Calculations on In5AsSb4 (space group Cm) with r2SCAN meta-GGA yield a shortest nearest-neighbor distance of 2.661 Å. Calculations on Cu11Ga3 (space group #6) with BEEF-vdW yield an electronic density of states near the Fermi level (within about 0.4 eV) of 0.294 states/eV per atom. With r2SCAN+SOC, we obtain for germanium incorporated on the gallium sublattice in Hf2GaC (space group #160) (1 in every 7 substituted) (remark: doubtful: it includes the strain energy of another functional's geometry) an energy of substitution of -0.26 eV. With BEEF-vdW, we obtain for a neutral strontium vacancy (site 1 of 2) in ordered Sr2NBr0.5I0.5 (space group #166) (cell size N_atoms = 32) a total magnetization of the cell of 1.998 μ_B and a largest single-site spin moment (m_max) of 0.400 μ_B. With DFT-LDA, we obtain for a neutral Nb-on-Te antisite (site 1 of 2) in NbW3Se6Te2 (space group P3m1) (36-atom cell, from the pure elements) (remark: doubtful: it includes the strain energy of another functional's geometry) a ΔEf of 3.04 eV. With GGA-PBEsol, we obtain for Mg substituting for In in Ca5Cu2In (space group Fmmm) (1 in 4) an electronic density of states near the Fermi level (within about 0.4 eV) of 0.707 states/eV per atom. Calculations on Sr3YZn4 (space group #123) with vdW-DF-C09 yield an electronic density of states near the Fermi level (within about 0.2 eV) of 0.679 states/eV per atom. With r2SCAN meta-GGA, we obtain for ordered W1.5Mo0.5Cr (space group #123) a volume of 14.4 A^3/atom. Calculations on the SnO2(001) surface (space group #62) (film thickness 11.3 Å) with HISS yield a calculated smallest direct gap of 4.208 eV. When SnO2 (P42/mnm) is measured, the band gap is 3.5 eV (n-type electrode). With WC, we obtain for AgCu2Zn3 (space group #123) an E_f of -0.10 eV/atom. With DSH, we obtain for Sn2S3 (space group #148) a calculated electronic band gap of 0.91 eV. When Sn2S3 (Pnma) is measured, the band gap is 1.1 eV (single crystal, 300 K, indirect, XPS and IPES). Calculations on a neutral tungsten vacancy (next to 4 Ge and 6 Si) in ordered W0.5Mo0.5Ge0.25Si1.75 (space group #99) (cell size N_atoms = 48) with r2SCAN meta-GGA yield an electronic density of states near the Fermi level (within about 0.4 eV) of 0.167 states/eV per atom.